## Sn2Si3Ge (space group P21)
mBEEF results
remark: doubtful: it includes the strain energy of another functional's geometry
SiGe–SnSi mixing energy (P21 endmembers as reference): -9.931 meV/atom